| formula | space group | system | method | remark | result |
|---|---|---|---|---|---|
| BaO2 | Cmce | neutral missing barium atom (site 1 of 2), 24-site supercell, μ_O at the O-rich limit | PBEsol | - | formation energy 0.86 eV |
| RbAuBr4 | P21/c | (001) slab, 13.1 Å thick layer | HSE06 | - | calculated smallest direct gap 2.484 eV |
| BaMg2S3 | Immm | (010) slab, 12.9 Å thick layer | optB86b-vdW | - | electron affinity 3.05 eV |
| K2LaYO4 | P2/m | rubidium substituting for potassium (site 2 of 2), site fraction 1/8 | r2SCAN | - | lattice constant a 6.229 Å; lattice constant b 3.587 Å; lattice constant c 6.595 Å; mean distance from the doped site to its 6 nearest neighbours 2.838 Å; change in volume per atom 1.009 % |
| Ta4CoP | I422 | - | PBEsol+DMFT | - | largest lasting moment of a d shell in the paramagnet 0.113 μB; largest instantaneous moment of a d shell 1.460 μB |
| WCr | P4/nmm | (001) slab, 18.0 Å thick layer | MS-PBEl | doubtful: it includes the strain energy of another functional's geometry | surface energy 4.06 J/m2 |
| Na2S2O7 | P-1 | neutral missing oxygen atom (site 7 of 7), 44-atom supercell | TPSSh | - | calculated widest gap near the Fermi level 5.862 eV; calculated gap between filled and empty levels 5.862 eV |
| In2SbBi | P-4m2 | aluminum substituting for indium, site fraction 1/16 | PBEsol0 | - | calculated widest gap near the Fermi level 0.876 eV; calculated gap between filled and empty levels 0.876 eV |